Computed values

| formula | space group | case | functional | remark | formation energy [eV/atom] |
|---|---|---|---|---|---|
| W2MnTe4Se2 | P3m1, no. 156 | - | HSE06 | not the ground state; doubtful: it includes the strain energy of another functional's geometry | -0.21 |
| Y4S3O4 | Amm2 | - | SCAN | doubtful: it includes the strain energy of another functional's geometry | -3.25 |
| MnPt2Pd8 | C2/m, no. 12 | ferromagnetically ordered | HSE06 | doubtful: it includes the strain energy of another functional's geometry | -0.23 |
| Ti2Cr6C4AsP3 | Cm, no. 8 | - | SevenNet-0 (machine-learned potential) | - | -0.48 |
| silver bismuth telluride | R3m, no. 160 | - | optPBE-vdW | - | -0.02 |
| ZrFe5B2 | Immm, no. 71 | - | r2SCAN | - | -0.29 |
| C27H20OS2 | P-1 | - | r2SCAN | doubtful: it includes the strain energy of another functional's geometry | -0.06 |
| MnCo4Ni4 | I4/mmm, no. 139 | - | r2SCAN | - | -0.04 |
| In4CdS3 | P2/c, no. 13 | - | HSE06 | doubtful: it includes the strain energy of another functional's geometry | -0.29 |
| Al7N2P3As2 | R3m | - | PET-OMAD-S (machine-learned potential) | - | -0.50 |
| Zr4Pt4SiGe3 | Pm, no. 6 | - | BLYP | doubtful: it includes the strain energy of another functional's geometry | -0.84 |
| Co2ZrSi2 | I4/mmm, no. 139 | - | LAK | doubtful: it includes the strain energy of another functional's geometry | -0.59 |
| Sc2V2SiGe | I4mm | - | r2SCAN | - | -0.65 |
| Mn2Co2Nb2O9 | P1, no. 1 | - | PBE+U | - | -2.31 |
| Zr2Co2Cu | Immm, no. 71 | - | PET-OMat-S (machine-learned potential) | - | -0.29 |
| NiPdIn2 | Pmm2, no. 25 | - | PBEsol | - | -0.31 |
| Zr3Ir2PdZnIn2 | Amm2 | - | LDA | doubtful: it includes the strain energy of another functional's geometry | -0.67 |
| Co2LiSi | Fm-3m, no. 225 | - | PET-OMat-S (machine-learned potential) | - | -0.42 |
| MnFe2 | Cmcm | - | MACE-MPA-0 (machine-learned potential) | - | 0.03 |
| Pd2Pt6In | Imm2, no. 44 | - | vdW-DF-cx | doubtful: it includes the strain energy of another functional's geometry | -0.18 |
| YSc3O6 | R-3, no. 148 | - | HSE06 | - | -3.68 |
| Hf2V3Rh | R-3m | - | LDA | doubtful: it includes the strain energy of another functional's geometry | -0.33 |
| LiCuSnTe3 | P2_1/m, no. 11 | - | HSE06 | doubtful: it includes the strain energy of another functional's geometry | -0.36 |
| Ba2C2Cl | C2/c, no. 15 | - | PBEsol | - | -0.77 |
| Cs2PdTeO6 | P-3m1, no. 164 | - | r2SCAN | - | -1.30 |
| CuAuSn6 | R-3 | - | r²SCAN-L | doubtful: it includes the strain energy of another functional's geometry | 0.09 |
| CrCd3Te4 | P-43m, no. 215 | - | r2SCAN | - | -0.36 |
| ScIr2Ga4 | R-3m | - | r²SCAN+rVV10 | - | -0.68 |
| TiAg4Cu5 | P3m1, no. 156 | - | MS-PBEl | doubtful: it includes the strain energy of another functional's geometry | 0.12 |
| In2SnSTe2 | P3m1, no. 156 | - | LDA | doubtful: it includes the strain energy of another functional's geometry | -0.33 |
| MgSc2HfO6 | R3, no. 146 | - | MACE-MPA-0 (machine-learned potential) | - | -3.50 |
| HfTiAl | P6_3/mmc, no. 194 | - | HSE06 | - | -0.28 |